Computed values

Zn2HfF8 in C2/m
functional: r2SCAN
Zn–F nearest-neighbor distance: 1.95 angstrom
Hf–F nearest-neighbor distance: 2.00 angstrom

BiGdO8Sr4 in P2/m
functional: r2SCAN
Bi–O nearest-neighbor distance: 2.04 angstrom
Gd–O nearest-neighbor distance: 2.29 angstrom
Sr–O nearest-neighbor distance: 2.43 angstrom

ordered FeTe0.5Se1.5 in Pm
functional: r2SCAN
Fe–Se nearest-neighbor distance: 2.50 angstrom
nearest-neighbour Se–Se distance: 2.53 angstrom
Te–Se nearest-neighbor distance: 2.60 angstrom

Ir2MnNi in I-4m2
functional: r2SCAN
Mn–Ir nearest-neighbor distance: 2.61 angstrom
Ni–Ir nearest-neighbor distance: 2.61 angstrom

RbBiSiTe4 in P21/m
functional: r²SCAN+rVV10
Si–Te nearest-neighbor distance: 2.48 angstrom
Bi–Te nearest-neighbor distance: 3.05 angstrom
Rb–Te nearest-neighbor distance: 3.54 angstrom

CuO4PtZn in Imma
functional: r2SCAN
Cu–O nearest-neighbor distance: 1.97 angstrom
Zn–O nearest-neighbor distance: 1.99 angstrom
Pt–O nearest-neighbor distance: 2.02 angstrom

Nb2PdS2Se4 in C2/m
functional: r²SCAN+rVV10
Pd–S nearest-neighbor distance: 2.33 angstrom
Pd–Se nearest-neighbor distance: 2.46 angstrom
Nb–S nearest-neighbor distance: 2.48 angstrom
Nb–Se nearest-neighbor distance: 2.62 angstrom

BaGe3Sr in Cmcm
functional: r2SCAN
nearest-neighbour Ge–Ge distance: 2.53 angstrom
Sr–Ge nearest-neighbor distance: 3.28 angstrom
Ba–Ge nearest-neighbor distance: 3.51 angstrom

BrF2Pu in Cmcm
functional: r2SCAN
Pu–F nearest-neighbor distance: 2.41 angstrom
Pu–Br nearest-neighbor distance: 3.00 angstrom

Te3Y4 in I-43d
functional: r²SCAN+rVV10
Y–Te nearest-neighbor distance: 3.04 angstrom

Au4BaZn6 in P-6m2
functional: r2SCAN
Au–Zn nearest-neighbor distance: 2.63 angstrom
Ba–Au nearest-neighbor distance: 3.37 angstrom

AmP3Zn3 in Cmcm
functional: r2SCAN
Zn–P nearest-neighbor distance: 2.31 angstrom
Am–P nearest-neighbor distance: 2.86 angstrom